Computed values

Formula, Symmetry, Theory, Remark, Formation energy [eV per atom], experiment
hexagonal RbGaAsH, P6₃mc, HSE06, -, -0.45, -
triclinic SrCaAgMg, P-1, HSE06, doubtful: it includes the strain energy of another functional's geometry, -0.13, -
orthorhombic TiFe₆Ge₆, Immm, MACE-MPA-0 (machine-learned potential), -, -0.21, -
tetragonal TiFe₂Zn, P4/mmm, PBEsol, doubtful, -0.14, -
trigonal In₂Al₂NAs₃, P3m1, GAM, -, 0.26, -
rhombohedral PdGeF₆, R-3m, HSE06, -, -1.48, -
trigonal Ti₃W₃C₄, P3m1, MACE-MPA-0 (machine-learned potential), -, -0.22, -
rhombohedral ordered Sn₀.₁₈₇₅Ge₀.₇₅Si₀.₀₆₂₅, R3m, SCAN, doubtful: it includes the strain energy of another functional's geometry, 0.06, -
In2Al6N5As3, P3m1, r2SCAN, doubtful, -0.68, -
Re4Fe7RhSi4, P-43m, PBEsol, -, -0.08, -
monoclinic CaPdGa, P2₁/c, MS0, doubtful: it includes the strain energy of another functional's geometry, -0.77, -
trigonal Ba₃Mg₂Cu₂Sb₄, P-3m1, PBEsol, -, -0.73, -
K3InF6, I4/m, PBEsol, -, -2.73, -
Zr3TiN, Pm-3m, MACE-MPA-0 (machine-learned potential), -, -0.67, -
tetragonal Co₃GeO₄, I-42m, r2SCAN, -, -0.99, -
monoclinic ordered MgSnP₀.₅As₁.₅, Cc, r2SCAN, -, -0.38, -
cubic Nb₂CrRu, Fm-3m, LDA, -, -0.14, -
tetragonal MnNbZn₆, P4/mmm, SevenNet-l3i5 (machine-learned potential), -, -0.08, -
rhombohedral Zn₇STe₆, R-3m, PBEsol, -, -0.19, -
tetragonal HfPd₈, I4/mmm, SevenNet-0 (machine-learned potential), -, -0.47, -
Ta2RuGe2, P4/mbm, HSE06, -, -0.36, -
orthorhombic ordered In₀.₈Al₀.₂P₀.₈Sb₀.₂, Imm2, r2SCAN, -, -0.37, -
monoclinic CdGeP₂, Cm, r2SCAN, doubtful: it includes the strain energy of another functional's geometry, 0.01, CdGeP2 (I-42d): formation enthalpy -97.2 kJ/mol
monoclinic Rb₂HfCl₄Br₂, C2/m, r2SCAN, -, -2.19, -